First-principles data

crystal & symmetry & theory & magnetic moment [μB per atom] \\
\hline
intermetallic CuAu4Ga & Cmmm & r²SCAN & 0.00 \\
NSbTi3 & Pm-3m & r²SCAN & 0.59 \\
W2P3 (tungsten phosphide) & C2/m & r²SCAN & 0.00 \\
IrSbSe4 & C2/m & r²SCAN & 0.00 \\